Computed values

| formula | symmetry | case | functional | remark | substitution energy E_sub [eV] |
|---|---|---|---|---|---|
| cubic CuH3NCl | I213 | chlorine-site sulfur, site fraction 1/8 | r2SCAN | - | 1.8 |
| tetragonal Al4PdPt3Ca2 | P-4m2 | platinum-site gold (4-fold site), site fraction 1/12 | AM05 | doubtful: it includes the strain energy of another functional's geometry | 0.9 |
| Ir3Sn7 | Im-3m | Pt substituting for Ir, 1 in 12 | r2SCAN | - | 0.3 |
| orthorhombic CaSc2O4 (calcium scandate) | Cmcm | calcium-site yttrium, site fraction 1/6 | r2SCAN+rVV10 | - | -0.4 |
| AuAg4Ga | Amm2 | Sn substituting for Ga, 1 in 6 | PBEsol | - | 0.2 |
| La2IrAu3Al4 | C222 | Ag substituting for Au (4-fold site), 1 in 9 | vdW-DF-C09 | doubtful: it includes the strain energy of another functional's geometry | 0.8 |
| trigonal In3Ni2 | P-3m1 | indium-site ruthenium (11-fold site), site fraction 1/18 | WC | doubtful: it includes the strain energy of another functional's geometry | 1.6 |
| In4AlP3As2 | Cm | Si substituting for As, 1 in 6 | r2SCAN+SOC | doubtful | 2.0 |
| triclinic VBiMnO5 | P1 | manganese-site silver, site fraction 1/4 | r2SCAN+rVV10 | doubtful: it includes the strain energy of another functional's geometry | 3.5 |
| alpha-nickel molybdate | - | molybdenum-site tungsten (site 1 of 2), site fraction 1/4 | PBEsol | - | -0.6 |
| NbMoS2Se2 | - | Te substituting for S (next to 1 Mo and 2 Nb) in a sheet, 1 in 12 | r2SCAN+SOC | doubtful: it includes the strain energy of another functional's geometry | 1.1 |
| trigonal SnZrS2Se2 | P-3m1 | tin-site hafnium, site fraction 1/4 | LDA | - | -2.9 |
| rhombohedral InIr3B | R-3m | indium-site thallium, site fraction 1/7 | MACE-MPA-0 (machine-learned potential) | - | 1.6 |
| GeS | R3m | O substituting for S, 1 in 16 | PBEsol | - | -0.9 |
| tetragonal In2AgMg9 | P4/mmm | indium-site mercury, site fraction 1/8 | r2SCAN | - | -0.1 |
| rhombohedral Al4CoIr2La | R-3m | iridium-site rhodium, site fraction 1/8 | r2SCAN-L | doubtful: it includes the strain energy of another functional's geometry | 0.1 |
| YVO4 | I41/amd | Nb substituting for Y, 1 in 6 | LDA | doubtful: it includes the strain energy of another functional's geometry | 4.8 |
| trigonal In3Cu2 | P-3m1 | indium-site tin (11-fold site), site fraction 1/18 | r2SCAN+D3(BJ) | - | 0.3 |
| Cu3PSe4 | Pmn21 | S substituting for Se (site 3 of 3), 1 in 16 | LDA | doubtful: it includes the strain energy of another functional's geometry | -0.5 |
| tetragonal GaPd2Y3 | P4/mmm | yttrium-site lanthanum (8-fold site), site fraction 1/12 | HSE06 | doubtful: it includes the strain energy of another functional's geometry | 0.4 |
| trigonal SnInBaH | P3m1 | indium-site germanium, site fraction 1/9 | WC | doubtful: it includes the strain energy of another functional's geometry | 0.5 |
| orthorhombic GeCu2O4 | Fddd | copper-site palladium, site fraction 1/8 | r2SCAN | - | 0.9 |
| monoclinic Sb2AsS2 | C2/m | antimony-site calcium (3-fold site), site fraction 1/12 | PET-OMAD-S+D3(BJ) (machine-learned potential) | - | -2.6 |
| tetragonal Pd2LaMg2 | I4/mmm | lanthanum-site gadolinium, site fraction 1/5 | r2SCAN | - | 0.3 |
| tetragonal Tl2CuAgCl6 | I4/mmm | thallium-site lead, site fraction 1/8 | r2SCAN | doubtful | -0.6 |
| Fe5Si | P4/mmm | Ge substituting for Si, 1 in 4 | PBEsol | - | 1.0 |
| Li2PtO3 | C2/m | Mg substituting for Li (site 1 of 3), 1 in 12 | PET-MAD-S 1.6 (machine-learned potential) | - | -1.4 |
| rhombohedral IrCaSr3O6 | R-3c | oxygen-site fluorine, site fraction 1/24 | PBEsol | - | -0.9 |
| tetragonal AlPt9Ta2 | P4/mmm | tantalum-site niobium, site fraction 1/4 | OFR2 | doubtful: it includes the strain energy of another functional's geometry | 0.1 |
| beta-TaNO | P21/c | tantalum-site platinum, site fraction 1/8 | r2SCAN+rVV10 | - | 9.0 |
| PbTi3O7 | P21/m | Ge substituting for Pb, 1 in 4 | AM05 | doubtful: it includes the strain energy of another functional's geometry | 0.6 |
| monoclinic AlGa2InP4 | Pm | indium-site mercury, site fraction 1/4 | r2SCAN | - | 1.8 |